Formula, Space group, Theory, Result
LaO9Ta2V, Pna2_1, DFT (r2SCAN), density 7.63 g/cm³; energy above competing phases 30 meV/atom; cohesive energy 7.01 eV/atom
S21Ti20, Pmm2, r²SCAN+rVV10, density 4.42 g/cm³; energy above competing phases 33 meV/atom; cohesive energy 5.64 eV/atom; states at Fermi level 0.13 per eV per atom